| Crystal | Space group | Method | Remark | Formation energy [eV per atom] |
|---|---|---|---|---|
| CuIn4AlSe8 | P-42m, tetragonal | r2SCAN+D3(BJ)-ATM | - | -0.7 |
| Mn6SSe2Te3 | Pm | r2SCAN+rVV10 | not the ground state | -0.7 |
| Li4SrP2 | R-3m, rhombohedral | PBEsol | - | -0.8 |
| YSc4AlN6 | P-3m1, trigonal | vdW-DF-C09 | doubtful: it includes the strain energy of another functional's geometry | -2.2 |
| ScTiSi | P4/nmm, tetragonal | r2SCAN | - | -0.7 |
| RuIrGeSi | P4mm | LDA | - | -0.3 |
| Hf2Mo2C3N | Pmmm | MS-PBEl | - | -0.5 |
| LaInOSe2 | Aem2, orthorhombic | r2SCAN | - | -2.1 |
| HfPt4Se9Te | P3m1, trigonal | r2SCAN+D3(BJ) | - | -0.6 |
| Fe4AlGa3Ge4 | I4mm | SevenNet-l3i5 (machine-learned potential) | - | -0.2 |
| PbSn4SeTe4 | I4mm, tetragonal | MACE-MPA-0 (machine-learned potential) | - | -0.3 |
| Mg2HfZr3In6 | I4mm | r2SCAN+D3(BJ)-ATM | - | -0.3 |
| Ti2Si5C7 | R3m | HSE06 | - | -0.2 |
| BaRhCoSb2 | I-4m2, tetragonal | HSE06 | - | -0.7 |
| KMg4As3 | P4/mmm, tetragonal | PET-MAD-S 1.6+D3(BJ) (machine-learned potential) | - | -0.8 |
| Na2TiCl6 | P-3m1, trigonal | PBEsol | - | -1.7 |
| InAl4As2Sb3 | Cm, monoclinic | optB88-vdW | doubtful: it includes the strain energy of another functional's geometry | -0.3 |
| BaMgGe | P4/nmm, tetragonal | LAK | - | -0.5 |
| MgZnAl4O8 | R3m | vdW-DF-cx | doubtful: it includes the strain energy of another functional's geometry | -2.9 |
| TiNbCu2 | P4/mmm, tetragonal | r2SCAN | - | 0.0 |
| B3GaAs4 | P3m1, trigonal | r2SCAN | - | 0.0 |
| AgCuMgSiSe4 | I-4 | PBEsol | - | -0.5 |
| Sb2Se | P4/nmm | SCAN+rVV10 | - | 0.1 |
| SrMg3Cu2 | P6/mmm, hexagonal | OFR2 | - | 0.0 |
| SrMgCd5 | I-4m2 | HSE06 | doubtful: it includes the strain energy of another functional's geometry | -0.2 |
| Mg2NbO3 | C2/m, monoclinic | r2SCAN | - | -2.6 |
| ScIn2 | P6/mmm | PBEsol | - | -0.3 |
| ZnAl2SnAs4 | I-42m, tetragonal | LDA | - | -0.3 |
| Ca3LaAl8 | P3m1, trigonal | MACE-MPA-0 (machine-learned potential) | - | -0.4 |
| HPbOI | C2/m, monoclinic | LDA | - | -1.4 |
| La2Ni2AlSi | P4mm, tetragonal | HSE06 | - | -0.6 |
| ZrPtAl | P-62m, hexagonal | vdW-DF3-opt1 | - | -1.1 |